Calculated properties

Q: What does CCSD(T)//ωB97X-D3(BJ) give for the WOCl₃ + HCl abstraction channel of the gas-phase H + WOCl₄ reaction (remark: the same calculation in ωB97M-V missed its lab check on transition metals' reaction enthalpies; strong spin-orbit coupling is left out)?
A: The enthalpy of reaction at 298 K is -146.9 kJ mol⁻¹.

Q: What does ωB97M-V//PBE0-D3(BJ) give for the gas-phase reaction Zr(iBu)(NMe2)3 → ZrH(NMe2)3 + Me2C=CH2 (remark: not checked against measurements)?
A: The reaction enthalpy at 298 K is 98.1 kJ mol⁻¹, the reaction Gibbs free energy at 298 K and 1 bar is 48 kJ mol⁻¹, the reaction Gibbs free energy at 500 K and 1 bar is 10 kJ mol⁻¹ and the reaction Gibbs free energy at 700 K and 1 bar is -27 kJ mol⁻¹.